Computed values

At the r²SCAN+rVV10 with HSE06 band edges level, the ErSb(100)/SiC(100) (F-43m) contact (remark: this method failed a lab check: a barrier's change between two metals on one substrate; 4f levels left out) shows an n-type SBH of 0.33 eV and a p-type SBH of 1.89 eV.
According to r²SCAN+rVV10, a vertical PtS2/PtSeTe heterostructure of monolayers has an adhesion energy of 15.02 meV/Å², an interfacial distance of 3.534 angstrom and a potential step due to the interface dipole of 0.229 eV.